the gas-phase dissociative ionization e⁻ + TaCl3(NEtMe) → TaCl2(NEtMe)⁺ + Cl + 2 e⁻ was studied in r²SCAN-D4//ωB97X-D3(BJ) (remark: not checked against measurements), where its Eth (thermochemical, 0 K) equals 11.04 eV.
the gas-phase dissociative ionization e⁻ + BCl2(OSiH3) → BCl(OSiH3) + Cl⁺ + 2 e⁻ was studied in CCSD(T)//ωB97X-D3(BJ) (remark: not checked against measurements), where its Eth (thermochemical, 0 K) equals 18.00 eV.
the gas-phase dissociative ionization e⁻ + GeCl2(thf) → GeCl(thf)⁺ + Cl + 2 e⁻ (thf: tetrahydrofuran) was studied in r²SCAN-D4//ωB97X-D3(BJ) (remark: not checked against measurements), where its Eth (thermochemical, 0 K) equals 10.12 eV.
the gas-phase ion-pair formation e⁻ + Mo(NtBu)Cl → Mo(NtBu)⁺ + Cl⁻ + e⁻ was studied in ωB97M-V//ωB97X-D3(BJ) (remark: not checked against measurements), where its Eth (thermochemical, 0 K) equals 7.41 eV.